[hybrid DFT (HSE06)] ScOI (C2/m): theoretical energy gap = 3.09 eV
[HSE06+D3] TiCl2 (R-3m), nonmagnetic calculation: theoretical energy gap = 1.28 eV
[DD-r²SCANH with spin-orbit coupling] Cu2ZnSiO4 (C2/c): theoretical energy gap = 3.33 eV
[hybrid DFT (HSE06)] NaClO3 (P213): theoretical energy gap = 7.52 eV
[DFT (r2SCAN)] Zn3S2Cl2 (Pmmm): theoretical energy gap = 3.33 eV
[DFT (r2SCAN)] Mg3TeO6 (R-3): theoretical energy gap = 4.00 eV
[DFT (PBE)] RbPt (P63/mmc): theoretical energy gap = 0.00 eV
[hybrid DFT (HSE06)] Rb5TeCl3 (P4/nmm): theoretical energy gap = 2.96 eV
[hybrid DFT (HSE06)] LiAsTeO6 (P312): theoretical energy gap = 4.73 eV
[DFT (r2SCAN)] rock-salt NaCl: theoretical energy gap = 5.97 eV [experimental value: band gap 8.5 eV (NaCl structure, approximate value)]
[hybrid DFT (HSE06)] Sr2BiGaO6 (R-3): theoretical energy gap = 1.83 eV
[DFT (PBEsol)] LaRu3B2 (P6/mmm): theoretical energy gap = 0.00 eV
[DFT (PBE)] La3Ac (Pm-3m): theoretical energy gap = 0.00 eV
[DFT (PBE)] YHf2W6 (P-3m1): theoretical energy gap = 0.00 eV
[hybrid DFT (HSE06)] Mg4ZnO5 (I4/m): theoretical energy gap = 5.21 eV
[r²SCAN+rVV10] Na2PdH6 (Fm-3m): theoretical energy gap = 3.13 eV
[r²SCAN+rVV10] LuInF6 (R-3): theoretical energy gap = 5.53 eV
[hybrid DFT (HSE06)] Cs2SiTe3 (C2/m): theoretical energy gap = 1.84 eV
[DD-RSH-CAM] NaAlH4 (I41/a): theoretical energy gap = 7.47 eV
[DD-r²SCANH with spin-orbit coupling] Tl2Cu2SiS4 (Ibam): theoretical energy gap = 1.62 eV
[DFT (r2SCAN)] Rb8Sb2O9 (P-1): theoretical energy gap = 0.97 eV
[DFT (PBE)] Ba2Ca2Al3Si3 (Amm2): theoretical energy gap = 0.00 eV
[DFT (r2SCAN)] Zn3TeO6 (R-3): theoretical energy gap = 2.12 eV
[r²SCAN+rVV10] Cs6S11 (P1): theoretical energy gap = 1.70 eV